## trigonal zirconium molybdenum nitride (ZrMoN$_{2}$) (P$\bar{3}$m1), biaxially strained by +1.5% in the (11$\bar{2}$0) plane
PET-OMat-S (machine-learned potential) results
cell volume per atom: 11 A^3/atom

## ZrNb5CN5 (P4mm), +1.6% uniaxial strain along [001]
PBEsol results
remark: doubtful
strain energy per atom: 3.816 meV atom⁻¹

## trigonal PtSn$_{2}$S$_{5}$Se (P3m1), uniaxially strained by -0.5% along [0001]
LDA results
remark: doubtful
hole conductivity effective mass (directional harmonic mean): 0.961 m0

## tetragonal intermetallic PtAl$_{2}$ (I4/mmm)
PW91 results
minimum optical phonon frequency ω$_{min}$ at the Γ point (imaginary modes negative): 159.0 1/cm